Calculated properties

Q: What does DFT (r2SCAN) give for K2Na3Br5 (C2/m) (remark: doubtful)?
A: The hole mass (harmonic mean over directions) is 1.382 m_e.

Task: estimate the r²SCAN+D3(BJ) result for ordered AlTe0.5Se0.5 (P-6m2).
Answer: volume 28 Å³/atom

Q: What does HLE17 give for WCl6 (R-3) (at 4.5 GPa)?
A: The calculated smallest direct gap is 1.562 eV.

Task: estimate the hybrid DFT (HSE06) result for Ti (Im-3m).
Answer: density of states within about 0.2 eV of the Fermi level 1.774 states/eV per atom and mean Fermi velocity 3.672 10⁵ m/s

Q: What does DFT-PBEsol give for Ba2Rh2Zn (R-3m) (-0.8% biaxial strain in the (10-10) plane)?
A: The strain normal to the (10-10) plane is 0.259 %.

Q: What does DFT (LDA) give for NbSnS4 (Pmmn)?
A: The volume is 20 Å³/atom.

Task: estimate the DFT (r2SCAN) result for HfTaZr (P4/nmm) (remark: doubtful).
Answer: energy relative to the P3m1 structure 48.34 meV/atom

Q: What does HLE17 give for In2ZrBr6 (R-3)?
A: The mean electron effective mass is 2.33 m_e.

Q: What does MACE-MPA-0 (machine-learned potential) give for Rb2LiAuH6 (I4/mmm)?
A: The volume is 16 Å³/atom.

Q: What does DFT-PBEsol give for MnCoFe2Ni2 (P2/m) (remark: without LO-TO splitting)?
A: The highest zone-center phonon frequency is 309 cm-1.

Q: What does DFT (LDA) give for HfAlS2 (R-3m) (remark: doubtful)?
A: The mean Fermi velocity is 5.620 10⁵ m/s.

Task: estimate the DFT (r2SCAN) result for La2Pd4Al3Si (P-4m2).
Answer: formation energy -0.9 eV/atom

Task: estimate the PET-MAD-S 1.6 (machine-learned potential) result for Y3RuSn3Ge2 (P-62m).
Answer: lowest optical phonon at the zone centre (negative if imaginary) 83.54 cm⁻¹

Q: What does hybrid DFT (HSE06) give for Mg2Hf2Sc (I4/mmm)?
A: The density of states within about 0.2 eV of the Fermi level is 0.660 states/eV per atom.

Q: What does rev-vdW-DF2 give for C6H4ClNO (P21) (+2% biaxial strain in the (100) plane) (remark: doubtful)?
A: The hole mass (harmonic mean over directions) is 3.344 m_e.

Q: What does DFT (r2SCAN) give for NiCo3Ge3Si (R3) (-2.4% biaxial strain in the (10-10) plane, other dimensions held)?
A: The mean distance to the nearest neighbour is 2.321 Å, the shortest distance from Ge to its first shell of neighbours is 2.330 Å and the longest distance from Ge to its first shell of neighbours is 2.843 Å.